Computed values

Within r2SCAN, Ag7CuRh [Imm2, #44] is found to have a mean density of states in a window of roughly ±0.4 eV centred on E_F of 0.405 states/eV per atom and an energy relative to the composition-weighted average of RhCu8 and RhAg8 in their I4/mmm forms of 41.67 meV per atom. Within HSE06, the (11-20) surface plane of Co4Pd [R-3m, #166] (8.9 Å thick film) (remark: doubtful: the cells may be in different spin or electronic states, so their differences needn't come from the stated change) is found to have a mean density of states in a window of roughly ±0.2 eV centred on E_F of 0.235 states/eV per atom, a spin polarization near the Fermi level of -5.71 % and a largest on-site spin moment of 2.361 μB. Within LDA, the (010) surface plane of ordered Mg0.5Hg0.5Se [Cm, #8] (10.7 Å thick film) is found to have a conduction band minimum below the vacuum level of 4.73 eV. Oxygen incorporated on the nitrogen sublattice in manganese mononitride [I4/mmm, #139] (1/16 substitution) was studied in r2SCAN (remark: doubtful: the result may have an error that comes from the set-up or the analysis), where its total magnetic moment per cell equals 0.288 μB. Within r2SCAN, the (10-10) surface of CoPdSb2 [P-3m1] (13.7 Å film) is found to have an E_surf of 0.91 J m-2. Experimentally, CdSiO3 (monoclinic, P21/c) has a formation enthalpy of -2.465 eV/atom (298 K). CdSiO3 [R-3] was studied in MACE-MPA-0 (machine-learned potential), where its ΔH_f equals -2.13 eV atom⁻¹. Niobium incorporated on the tantalum sublattice in Ir2Si2TaZr [P21/m, #11] (1/4 substitution) was studied in r2SCAN, where its a-axis length equals 6.487 angstrom, its cell length b equals 3.874 angstrom, its unit-cell edge length c equals 7.325 angstrom, its average distance from the dopant site to its 15 nearest neighbors equals 2.979 angstrom and its volume change per atom equals 0.134 %. The (100) surface plane of F2Ra2Te [I4/mmm, #139] (8.9 Å thick film) was studied in HSE12s, where its conduction band minimum below the vacuum level equals 1.71 eV.